Simulation summary

1. Cd3Hg2ZnTe6 (P1): HSE06 calculated widest gap near the Fermi level 0.975 eV, calculated gap between filled and empty levels 0.975 eV
2. CdHgZn2Se4 (Pm, No. 6): r2SCAN lattice constant a 6.909 Å, lattice constant b 4.158 Å, lattice constant c 7.193 Å